Computed values

## atomic F adlayer on Al-terminated Al3Ta(110), periodic surface cell of 1.4 square nanometres
optB88-vdW//rev-vdW-DF2 results
remark: not checked against measurements; the surface itself rearranges; at best metastable in rev-vdW-DF2; lies above a mixture of thinner and denser layers in rev-vdW-DF2; may be far too high, as forms that rebuild the surface were set aside
E_f per adsorbate at 17.2 nm⁻² (average, referenced to F2(g)): -4.39 eV

## amorphous mixed oxide of indium, gallium and zinc in the atomic proportions 3:2:1, O atom (bonded to 2 In and 1 Ga at 1.86 to 2.11 Å) (the lower in coupling of 2 such), pristine structure from quench run 2
HSE06 on r2SCAN geometries results
remark: such values missed their lab check; a learned potential made the glass
C_Q(¹⁷O): 5.51 MHz

## an extra Ru atom in amorphous Zr2Al2O7, charge +2, mean over cells
r2SCAN results
remark: not checked against measurements; a learned potential made the glass; a lower path may be missing
Em for migration 10 Å away from the lowest-energy site: 3.57 eV

## non-crystalline Al2O3 carrying 7.2 fluorine atoms per nm² of surface, Si atom (bonded to 3 C and Cl) of intact adsorbed SiMe3Cl, at a coverage of 0.90/nm²
PBEsol ΔSCF on r2SCAN+rVV10 geometries results
remark: not checked against measurements; one small patch, and a learned potential made the glass; the surface is metastable, as it has a lower form
Si 2p3/2 photoelectron line shift in binding energy, with Si coordinated to 3 C and one Cl in TMCS vapor set to zero: 0.67 eV